First-principles data

bond scission of adsorbed CHCCHO that gives CHCCH* and O* on copper (111) by RPBE//rev-vdW-DF2 -> transition-state energy relative to the adsorbed reactant 1.95 eV, E$_a$,app (from the gas-phase reactant) 1.25 eV
Sb-doped SiGe (F-43m, 3.7×10²⁰ cm⁻³, 1.56% of Si sites substituted), periodically doped ordered alloy, neutral impurities, r2SCAN cell parameters from before doping, excluding SOC by r2SCAN meta-GGA (remark: not checked against measurements) -> cell volume times rms matrix element of the dopant potential between conduction states separated by 0.57 Å⁻¹ and lying 0.04 eV from the band edge 4 eV Å³
bare Ru(0001), reaction Ru(dmbd)(CO)3 → Ru(dmbd)(CO)2* + CO* (Ru(dmbd)(CO)3 = tricarbonyl(2,3-dimethylbutadiene)ruthenium) at a full inhibitor layer of trimethoxy(propyl)silane (bound by Si(nPr)(OMe)3 → SiC6H15O3* + ½ H2; 1.9 per nm²), 1.57 nm² cell, gas at 10 Pa by transition-state theory on rev-vdW-DF2//r²SCAN+rVV10 (remark: not checked against measurements; from a constrained structure, not a true saddle; the inhibitors move aside, over an unknown barrier; the top may be a constrained point on the way into the layer; with estimated vibrations) -> lg(r$_{net}$ / s⁻¹) per site, competing pathways excluded, T = 150 °C -35.3, lg(r$_{net}$ / s⁻¹) per site, competing pathways excluded, T = 250 °C -29.0, lg(r$_{net}$ / s⁻¹) per site, competing pathways excluded, T = 350 °C -24.7
diamond cubic elemental silicon, C–vacancy complex (C$_\text{Si}$–V$_\text{Si}$), overall spin moment 1 μB when the defect charge is +1, 0 μB when it is 0 by DD-r²SCAN (remark: the spin is unsure; may be a broken-symmetry spin state; such values missed their lab check) -> FWHM at 0 K of the luminescence from electron capture by a centre of charge +1 0.06 eV
gas-phase dissociation Mo(NtBu) → Mo + NtBu by r²SCAN-D4//ωB97X-D3(BJ) (remark: not checked against measurements; a ground state's spin is unsure) -> BDE(0 K) 2.87 eV
low-density a-InGaZnO$_4$ (ρ = 4.75 g/cm³), O atom (neighbours Ga at 1.84 Å (which has 3 O), Zn at 1.92 Å (4 O), In at 2.08 Å (5 O); 2.85 Å from the defect) at an O vacancy (charge +1; the missing O was bonded to 2 In and 1 Ga; nearest metals In at 1.8 Å, Ga at 2.0 Å, Zn at 3.0 Å, In at 3.1 Å and Ga at 3.4 Å) by HSE06 on r²SCAN geometries (remark: a learned potential made the glass; this form is never the stable one in HSE06) -> site-projected s spin magnetisation (PAW sphere) 0.004 electrons, spin-up minus spin-down p occupancy of the atom's PAW sphere 0.055 electrons
reaction 6 Al(CH3CH(CH2)CH3)3(g) + Ru(C6H6)(chd)(g) → RuAl6(s) + chd(g) + C6H6(g) + 17/2 CH3CH(CH3)CH3(g) + 19/2 CH3C(CH2)CH3(g) + 1/2 H2(g), chd: 1,3-cyclohexadiene by RPBE//rev-vdW-DF2 (remark: this method missed its lab check, putting depositions too far uphill) -> electronic reaction energy ΔE$_r$ -6.14 eV, reaction free energy ΔG(T = 200 °C, p$_i$ = 1 bar for each gas) -16.44 eV, reaction free energy ΔG(T = 300 °C, p$_i$ = 1 bar for each gas) -18.44 eV, reaction free energy ΔG(T = 400 °C, p$_i$ = 1 bar for each gas) -20.42 eV
wurtzite GaN with Zn on 25% of the cation sites and Nb on 12.5% of the cation sites, stress-free, one quasi-random Ga30Zn12Nb6N48 cell, single domain by r2SCAN meta-GGA (remark: the same calculation in r2SCAN+rVV10 missed its lab check) -> piezoelectric modulus d$_{33}$ 4.7 pm/V, piezoelectric modulus d$_{31}$ -2.0 pm/V, piezoelectric modulus d$_{15}$ -2.5 pm/V, clamped-film piezoelectric coefficient d33,f along c 3.31 pm/V
a-SiO$_2$ with a surface OH coverage of 4.1 per nm², bis(cyclopentadienyl)dimethylhafnium adsorbed on a full inhibitor layer of acetic acid (bound by AcOH + OH* → C2H3O2* + H2O; 3.4 per nm²), less one molecule per cell,, 1.45 nm² supercell by transition-state theory on rev-vdW-DF2//r²SCAN+rVV10 (remark: not checked against measurements; one patch of a glass that a learned potential made; the slab has a lower form; with estimated vibrations) -> molecular desorption activation energy from the local Arrhenius slope at 250 °C 0.58 eV, log10(k$_{des}$/s⁻¹) for molecular desorption at 150 °C 10.9, log10(k$_{des}$/s⁻¹) for molecular desorption at 250 °C 12.2, log10(k$_{des}$/s⁻¹) for molecular desorption at 350 °C 13.1
amorphous indium gallium zinc oxide with an atomic ratio of In:Ga:Zn = 3:1:2, In atom (bonded to 5 O; 2.87 Å from the defect) at an O vacancy holding one H (charge +1; as H on metal; the missing O was bonded to 2 In and 2 Zn; nearest metals Zn at 1.8 Å, In at 2.1 Å, In at 2.5 Å, Zn at 2.6 Å and In at 3.1 Å) by HSE06 on r²SCAN geometries (remark: such values missed their lab check, which had only other elements; a learned potential made the glass) -> QCC C_Q for In-115 -339 MHz
Be/Si co-substituted wurtzite GaN with cation-site fractions of 16.7% Be and 16.7% Si, cell and ions relaxed to zero stress, single Ga$_{32}$Be$_8$Si$_8$N$_{48}$ SQS cell by GGA-PBEsol (remark: not checked against measurements) -> √(C$_{33}$^D/ρ) 8.64 km s⁻¹
wurtzite gallium mononitride, Cr at the Ga position by DD-RSH-CAM (remark: this method missed its lab check on levels) -> 0–0 transition energy for hole capture starting from charge state 0 1.93 eV, structural relaxation energy after a defect of charge 0 captures a hole 0.79 eV, mean phonon energy ħω for hole capture at q = 0 75 meV, HR factor S, lower limit (h⁺ capture, charge state 0) 10.6, classical activation barrier to radiationless hole capture at a centre of charge 0 0.41 eV, photoluminescence peak energy for radiative recombination of a valence-band hole with the defect in charge state 0 1.14 eV